[HSE06 hybrid DFT] Rb4KI5 in I4/mmm, (100) surface, 10.2 Å film: average nearest-neighbor distance ⟨dNN⟩ = 3.582 Å, film thickness t from the outermost nuclear positions = 7.926 Å, shortest nearest-neighbor distance = 3.491 Å
[r2SCAN meta-GGA] Zr3S (100) in I-4, 10.7 Å thick: average nearest-neighbor distance ⟨dNN⟩ = 2.671 Å, film thickness t from the outermost nuclear positions = 9.755 Å, shortest nearest-neighbor distance = 2.548 Å
[HSE06 hybrid DFT] MgCN2 (magnesium cyanamide) in Pnma, (010) surface, 4.9 Å thick: average nearest-neighbor distance ⟨dNN⟩ = 1.427 Å, film thickness t from the outermost nuclear positions = 3.380 Å, shortest nearest-neighbor distance = 1.212 Å
[HSE06 hybrid DFT] GaAl4N5 (001) in Immm, 7.2 Å thick: average nearest-neighbor distance ⟨dNN⟩ = 1.940 Å, film thickness t from the outermost nuclear positions = 5.690 Å, shortest nearest-neighbor distance = 1.901 Å
[DFT (PBEsol)] Pd2AgSb, (110) thin film, ~9 Å thick, indexed on the ordered crystal's axes, outermost Ag replaced by Cu: average nearest-neighbor distance ⟨dNN⟩ = 2.641 Å, thickness between the outermost atoms = 7.071 Å, distance from a substituted site to the nearest host atom in the film = 2.574 Å
[r2SCAN meta-GGA] Zr2N in P-3m1, (10-10) surface, 11.3 Å film: average nearest-neighbor distance ⟨dNN⟩ = 2.231 Å, film thickness t from the outermost nuclear positions = 9.982 Å, shortest nearest-neighbor distance = 2.130 Å
[r2SCAN meta-GGA] HfNiGe2 in Pmn21, (100) surface, 7.8 Å film: average nearest-neighbor distance ⟨dNN⟩ = 2.457 Å, film thickness t from the outermost nuclear positions = 6.286 Å, shortest nearest-neighbor distance = 2.279 Å
[r2SCAN meta-GGA] Zr5Ru in C2/m, (100) surface, 15.4 Å film: average nearest-neighbor distance ⟨dNN⟩ = 2.843 Å, film thickness t from the outermost nuclear positions = 13.53 Å, shortest nearest-neighbor distance = 2.691 Å
[r2SCAN meta-GGA] In6GaBi2 in C2/m, (001) surface, 7.9 Å film: average nearest-neighbor distance ⟨dNN⟩ = 3.113 Å, film thickness t from the outermost nuclear positions = 5.290 Å, shortest nearest-neighbor distance = 3.067 Å
[r2SCAN meta-GGA] MgRh2Zn3 in P21/m, (010) surface, 4.0 Å film: average nearest-neighbor distance ⟨dNN⟩ = 2.500 Å, film thickness t from the outermost nuclear positions = 3.099 Å, shortest nearest-neighbor distance = 2.456 Å
[r²SCAN+rVV10] rhombohedral CrCl3 in R-3, sheet, 1 layer: average nearest-neighbor distance ⟨dNN⟩ = 2.345 Å, thickness between the outermost atoms = 2.674 Å, lattice parameter along the a axis = 5.955 Å
[r2SCAN meta-GGA] CrCo2 (010) in Cmcm, 12.8 Å thick (remark: doubtful): average nearest-neighbor distance ⟨dNN⟩ = 2.427 Å, film thickness t from the outermost nuclear positions = 11.62 Å, shortest nearest-neighbor distance = 2.420 Å
[r2SCAN meta-GGA] Pd6Al5 (001) in Immm, 12.9 Å thick: average nearest-neighbor distance ⟨dNN⟩ = 2.567 Å, film thickness t from the outermost nuclear positions = 10.83 Å, shortest nearest-neighbor distance = 2.486 Å
[DFT (PBEsol)] Co3Ga2 (110) in P4/mmm, 5.9 Å thick: average nearest-neighbor distance ⟨dNN⟩ = 2.389 Å, film thickness t from the outermost nuclear positions = 4.431 Å, shortest nearest-neighbor distance = 2.301 Å
[r2SCAN meta-GGA] LaRuNiAs2 in P4/nmm, (100) surface, 6.4 Å film: average nearest-neighbor distance ⟨dNN⟩ = 2.517 Å, film thickness t from the outermost nuclear positions = 4.721 Å, shortest nearest-neighbor distance = 2.270 Å
[HSE06 hybrid DFT] KIrS2 (11-20) in P-3m1, 7.3 Å thick: average nearest-neighbor distance ⟨dNN⟩ = 2.489 Å, film thickness t from the outermost nuclear positions = 6.712 Å, shortest nearest-neighbor distance = 2.246 Å
[DFT (PBEsol)] BaCaAu2As2 (11-20) in P-3m1, 6.7 Å thick: average nearest-neighbor distance ⟨dNN⟩ = 2.731 Å, film thickness t from the outermost nuclear positions = 4.791 Å, shortest nearest-neighbor distance = 2.519 Å
[r2SCAN meta-GGA] CuAl4 (110) in I4/mmm, 8.0 Å thick: average nearest-neighbor distance ⟨dNN⟩ = 2.634 Å, film thickness t from the outermost nuclear positions = 6.148 Å, shortest nearest-neighbor distance = 2.483 Å
[HSE06 hybrid DFT] Cs2KRhCl6 (110) in Fm-3m, 14.9 Å thick: average nearest-neighbor distance ⟨dNN⟩ = 2.656 Å, film thickness t from the outermost nuclear positions = 14.35 Å, shortest nearest-neighbor distance = 2.316 Å
[DFT (PBEsol)] SrMg2Ag, (001) thin film, t ≈ 13 Å, outermost Mg atoms replaced with Zn: average nearest-neighbor distance ⟨dNN⟩ = 2.841 Å, thickness between the outermost atoms = 10.47 Å, distance from a substituted site to the nearest host atom in the film = 2.623 Å
[DFT (PBEsol)] Y2Al in Pnma, (001) surface, 14.1 Å film: average nearest-neighbor distance ⟨dNN⟩ = 3.037 Å, film thickness t from the outermost nuclear positions = 12.57 Å, shortest nearest-neighbor distance = 2.938 Å
[DFT (PBEsol)] MoPt5, (010) thin film, t ≈ 12 Å, outermost Pt atoms replaced with Ni: average nearest-neighbor distance ⟨dNN⟩ = 2.570 Å, thickness between the outermost atoms = 9.064 Å, distance from a substituted site to the nearest host atom in the film = 2.477 Å
[r2SCAN meta-GGA] BaVSn2F8 (010) in P-1, 11.0 Å thick: average nearest-neighbor distance ⟨dNN⟩ = 2.119 Å, film thickness t from the outermost nuclear positions = 9.714 Å, shortest nearest-neighbor distance = 2.013 Å
[r2SCAN meta-GGA] Nb2Co2In (100) in P4/mbm, 3.5 Å thick: average nearest-neighbor distance ⟨dNN⟩ = 2.587 Å, film thickness t from the outermost nuclear positions = 2.290 Å, shortest nearest-neighbor distance = 2.518 Å
[r2SCAN meta-GGA] Mg2YCu2Ge2 (11-20) in R-3m, 6.3 Å thick (remark: doubtful: the cells may differ in a second way, such as a distortion that only some of them made, so their differences needn't come from the stated change): average nearest-neighbor distance ⟨dNN⟩ = 2.597 Å, shortest nearest-neighbor distance = 2.413 Å
[r2SCAN meta-GGA] SrAu2ZnSn in I-4m2, (100) surface, 11.0 Å film: average nearest-neighbor distance ⟨dNN⟩ = 2.798 Å, film thickness t from the outermost nuclear positions = 9.577 Å, shortest nearest-neighbor distance = 2.589 Å
[DFT (PBEsol)] CePdCd (10-10) in P-62m, 13.1 Å thick: average nearest-neighbor distance ⟨dNN⟩ = 2.833 Å, film thickness t from the outermost nuclear positions = 11.47 Å, shortest nearest-neighbor distance = 2.754 Å
[DFT (PBEsol)] UAsS (100) in P4/nmm, 9.5 Å thick: average nearest-neighbor distance ⟨dNN⟩ = 2.668 Å, film thickness t from the outermost nuclear positions = 7.668 Å, shortest nearest-neighbor distance = 2.627 Å
[DFT (PBEsol)] NiCuTe in F-43m, (110) surface, 4.1 Å film: average nearest-neighbor distance ⟨dNN⟩ = 2.361 Å, film thickness t from the outermost nuclear positions = 2.404 Å, shortest nearest-neighbor distance = 2.288 Å
[r2SCAN meta-GGA] Rb2ZnGe (010) in Cmcm, 7.8 Å thick: average nearest-neighbor distance ⟨dNN⟩ = 2.893 Å, film thickness t from the outermost nuclear positions = 7.622 Å, shortest nearest-neighbor distance = 2.371 Å
[r2SCAN meta-GGA] ScPtPdIn in F-43m, (110) surface, 9.2 Å film: average nearest-neighbor distance ⟨dNN⟩ = 2.728 Å, film thickness t from the outermost nuclear positions = 7.252 Å, shortest nearest-neighbor distance = 2.664 Å
[DFT (PBEsol)] ScNi2Sb (110) in Fm-3m, 8.7 Å thick: average nearest-neighbor distance ⟨dNN⟩ = 2.552 Å, film thickness t from the outermost nuclear positions = 6.918 Å, shortest nearest-neighbor distance = 2.507 Å